Computed values

r2SCAN meta-GGA run on Zn2FrF6 (space group P-31m) finished: Re ε_r at 633 nm wavelength = 1.9, optical dielectric constant (imaginary part, 633 nm) = 1.4
r2SCAN meta-GGA run on Ga3La2Ge (space group P-6m2) finished: per-atom electron population of the occupied La(5d) states = 2.1, normalized first moment of the occupied La 5d projected density of states about E_F = -1.85 eV, per-atom electron population of the occupied La(4f) states = 0.1, normalized first moment of the occupied La 4f projected density of states about E_F = -1.59 eV, per-atom electron population of the occupied Ga(4s) states = 1.0, normalized first moment of the occupied Ga 4s projected density of states about E_F = -6.82 eV
r2SCAN meta-GGA run on La3Mg4Ir4 (space group Immm) finished: EFG V_zz (Mg) = -0.56 ×10²¹ V/m², electric field gradient asymmetry η at the magnesium nucleus = 0.20, unsigned quadrupole coupling constant (QCC) of Mg = 2.70 MHz, highest NQR transition frequency for Mg = 0.805 MHz
r2SCAN+rVV10 run on Bi2Au2Ba3 (space group C2/m) finished: per-atom electron population of the occupied Bi(6p) states = 4.4, normalized first moment of the occupied Bi 6p projected density of states about E_F = -2.00 eV
r2SCAN meta-GGA run on Ga3Au4AgLa2 (space group P-4m2) finished: absorptive part of the interband relative permittivity at 3 eV = 8.8, absorptive part of the interband relative permittivity at 5 eV = 7.4
r2SCAN meta-GGA run on Au3MoZr4 (space group P4/mmm) finished: per-atom electron population of the occupied Zr(4d) states = 3.1, normalized first moment of the occupied Zr 4d projected density of states about E_F = -2.11 eV, per-atom electron population of the occupied Mo(4d) states = 5.4, normalized first moment of the occupied Mo 4d projected density of states about E_F = -1.56 eV, per-atom electron population of the occupied Au(5d) states = 9.5, normalized first moment of the occupied Au 5d projected density of states about E_F = -5.24 eV
r2SCAN+U run on BiCrHfO6 (space group P42nm) finished: average Bader charge of Bi = 2.63 e, average Bader charge of Cr = 1.95 e, average Bader charge of Hf = 2.75 e, average Bader charge of O = -1.22 e
r2SCAN+U run on Na2CuMnCl6 (space group P1) finished: magnetic ordering (Curie) temperature = 13 K, MFA critical temperature T_c = 31 K, θ_CW = -12 K, magnon band width = 16 meV, magnon stiffness = 11 meV Å², magnetic exchange stiffness (A_ex) = 0.07 pJ/m